DFT (r2SCAN) predicts that Ca2Pt7InP3 (I-4m2) has a bulk elastic modulus of 163 GPa.
DFT (r2SCAN) gives MgHfBi (I4/mmm) a bulk elastic modulus of 66 GPa.
DFT (r2SCAN) gives DyMo4Tc2Se8 (P-1) a bulk elastic modulus of 79 GPa.
r2SCAN+rVV10 predicts that Sr3Ga2N4 (Pnna) has a bulk elastic modulus of 93 GPa.